Simulation summary

When tetragonal KRh2HgPb5 (I4/mcm) is calculated with r²SCAN, the density ρ is 9.65 g/cc, the formation energy ΔEcp relative to the most competing phases is 53 meV/atom, the crystal binding energy relative to isolated atoms is 3.07 eV atom⁻¹ and the total density of states (TDOS) at EF is 0.42 per eV per atom.
When tetragonal Li4CuGa2AsS8 (P-42m) is calculated with r²SCAN+rVV10, the calculated band-gap energy is 1.0 eV.
When the (311) surface of Rb5Ga12Ge14As8 (F-43m) is calculated with r²SCAN+rVV10, the surface formation energy is 0.7 J m-2.
We ran r²SCAN, over all directions on triclinic Sr4Sm4Ga3AlO16 (P1) and found that its conduction-band effective mass is 0.45 m_0.